{"compound": "CoAl3", "space_group": "Pm-3m", "system": "Ni substituting for Co, 25% Ni", "method": "DFT-PBEsol", "density of states within about 0.4 eV of the Fermi level [states/eV per atom]": 0.425}
{"compound": "khatyrkite (Al₂Cu)", "system": "(100) surface, 12.1 Å film", "method": "DFT-PBE", "remark": "doubtful", "density of states within about 0.2 eV of the Fermi level [states/eV per atom]": 0.375}
{"compound": "rock-salt HfC", "space_group": "Fm-3m", "system": "(110) surface, 4.8 Å film", "method": "DFT (LDA)", "work function [eV]": 3.95, "lab value": "HfC (Fm-3m): work function = 3.47 eV (298 K)"}
{"compound": "CoZn", "space_group": "P-6m2", "system": "(11-20) surface, 6.4 Å film", "method": "DFT-PBEsol", "work function [eV]": 4.24}
{"compound": "BeZnSTe", "space_group": "Cm", "system": "(010) surface, 7.7 Å film", "method": "DFT (LDA)", "electron affinity [eV]": 3.42}
{"compound": "WSSe", "space_group": "R3m", "system": "two-dimensional (2D) nanosheet, 3 layers", "method": "DFT-PBEsol", "remark": "doubtful", "ionization energy [eV]": 5.74}
{"compound": "GeSi₇", "space_group": "R3", "system": "In_Ge defect, 1 in 4", "method": "DFT-PBEsol", "lattice constant a [Å]": 9.460, "lattice constant c [Å]": 5.723, "mean distance from the doped site to its 4 nearest neighbours [Å]": 2.597, "change in volume per atom [%]": 1.069}
{"compound": "GaAlP2", "space_group": "P-4m2", "system": "Ge substituting for Ga, 1 in 8", "method": "PBE+D3(BJ)-ATM", "remark": "doubtful", "substitution energy [eV]": 1.61}
{"compound": "CsCl-type LiPb", "system": "(110) surface, 7.4 Å film", "method": "PBE+D3", "remark": "doubtful: it includes the strain energy of another functional's geometry", "surface energy [J/m2]": 0.64}
{"compound": "fcc Ir", "space_group": "Fm-3m", "system": "(001) surface, 3.8 Å film", "method": "DFT-PBE", "remark": "doubtful: it includes the strain energy of another functional's geometry", "surface energy [J/m2]": 2.84}
{"compound": "WMo₂C₃", "space_group": "P6̄m2", "system": "Cr_W defect, 1 in 4", "method": "DFT-PBEsol", "density of states within about 0.4 eV of the Fermi level [states/eV per atom]": 0.218}
{"compound": "orthorhombic PdSi", "system": "(010) surface, 3.5 Å film", "method": "DFT-PBE", "remark": "doubtful: it includes the strain energy of another functional's geometry", "surface energy [J/m2]": 1.44}
{"compound": "fluorite CdF₂", "system": "(110) surface, 11.2 Å film", "method": "DFT-PBE", "ionization energy [eV]": 7.08, "lab value": "CdF2 (Fm-3m): ionisation energy = 11.7 eV (photoemission threshold, Ar-sputtered and annealed surface, UPS)"}
{"compound": "InGaAsSb", "space_group": "P3m1", "system": "(112̄0) surface, 4.3 Å film", "method": "DFT-PBEsol", "mean distance to the nearest neighbour [Å]": 2.511, "distance between the film's outermost nuclei [Å]": 3.159, "shortest distance between two atoms [Å]": 2.406}
{"compound": "Ge₃Si₃N₈", "space_group": "R3", "system": "V_N⁰ defect (next to 3 Si), 28-atom cell, from the pure elements", "method": "DFT-r2SCAN", "remark": "doubtful: it includes the strain energy of another functional's geometry", "defect formation energy [eV]": 5.86}
{"compound": "ScAl3Ga4S12", "space_group": "R3", "method": "mBJ", "hole mass (harmonic mean over directions) [m_e]": 1.306}
{"compound": "TiCo₂Hg", "space_group": "Fm3̄m", "system": "(110) surface, 8.6 Å film", "method": "DFT-PBE", "mean distance to the nearest neighbour [Å]": 2.444, "distance between the film's outermost nuclei [Å]": 7.646, "shortest distance between two atoms [Å]": 2.379}
{"compound": "Na₂S", "space_group": "Pnma", "system": "(010) surface, 8.6 Å film", "method": "DFT-PBE", "calculated smallest direct gap [eV]": 1.896}
{"compound": "Si₃GeO₈", "space_group": "P4̄m2", "method": "DFT-PBEsol", "energy of formation [eV/atom]": -2.54}
{"compound": "zinc-blende CdTe", "space_group": "F-43m", "system": "(110) surface, 7.0 Å film", "method": "DFT-PBEsol", "mean distance to the nearest neighbour [Å]": 2.761, "distance between the film's outermost nuclei [Å]": 4.958, "shortest distance between two atoms [Å]": 2.748}
{"compound": "PtS₂", "space_group": "P3̄m1", "system": "two-dimensional (2D) nanosheet, 1 layer", "method": "DFT (LDA)", "mean electron mass [m_e]": 0.36}
{"compound": "FeB-type TiSi", "space_group": "Pnma", "system": "(100) surface, 16.3 Å film", "method": "DFT-PBE", "work function [eV]": 2.94}
{"compound": "Ba2LaTaO6", "space_group": "C2/m", "system": "(010) surface, 9.1 Å film", "method": "DFT-r2SCAN", "calculated band gap [eV]": 2.60}
{"compound": "CaF2-type PtGa₂", "system": "Zn_Ga defect, 1 in 16", "method": "DFT-PBEsol", "substitution energy [eV]": 0.36}